Computed values

r2SCAN+rVV10 gives a freestanding Hf$_{0.5}$Zr$_{0.5}$O$_2$ membrane with (100) faces and 8 cation layers, derived from the tetragonal P42/nmc polymorph (indexed with a = 3.6 Å, b = 3.6 Å, c = 5.2 Å, alternating Hf/Zr layers, coverage of 4 H$_2$O per 37 Å² surface cell on each side) (remark: not checked against measurements; it may have no barrier to the lower form; only metastable) an energy measured from the monoclinic (P21/c) bulk and a reservoir of free H$_2$O at 0 K of -51.9 meV per cation and a relative energy (vs. this slab's lowest-energy structure found) of 12 meV per cation. PBEsol on r2SCAN+rVV10 geometries gives a freestanding HfO$_2$ membrane with (101) faces and 8 cation layers, derived from the tetragonal P42/nmc polymorph (4 adsorbed H$_2$O per face per 45 Å² surface unit cell, indices based on a 3.6 × 3.6 × 5.2 Å unit cell) (remark: not checked against measurements; it may have no barrier to the lower form; only metastable) an energy measured from the monoclinic (P21/c) bulk and a reservoir of free H$_2$O at 0 K of 75.3 meV per cation.